First-principles data

| Crystal | Space group | System | Functional | a-axis lattice constant [Å] | Unit-cell parameter b [Å] | Unit-cell edge length c [Å] | Average distance from the dopant site to its 3 nearest neighbors [Å] | ΔV_atom/V_atom [%] |
|---|---|---|---|---|---|---|---|---|
| monoclinic ordered GeS₀.₂₅Se₀.₅Te₀.₂₅ | Pm | Sb_Se (site 2 of 2), dopant: Sb, 25% | rev-vdW-DF2 | 4.284 | 3.946 | 11.54 | 2.790 | 0.470 |